* electron-impact dissociative attachment of SnF2(OH)2 gas forming SnF(OH)2 and F⁻: CCSD(T)//ωB97X-D3(BJ) (remark: not checked against measurements) thermodynamic energy threshold E_thr at 0 K 1.50 eV
* the gas-phase dissociative ionization e⁻ + MoOCl3 → MoCl3 + O⁺ + 2 e⁻: CCSD(T)//ωB97X-D3(BJ) (remark: not checked against measurements; some of this molecule's thresholds have a large triples correction) thermodynamic energy threshold E_thr at 0 K 19.65 eV